DFT results

Q: What does HSE06 give for PbGeSn2Se3Te (Amm2) (remark: doubtful: it includes the strain energy of another functional's geometry)?
A: The formation energy referenced to the Amm2 phases of Pb2Sn2Se3Te and Ge2Sn2Se3Te is -6.559 meV/atom.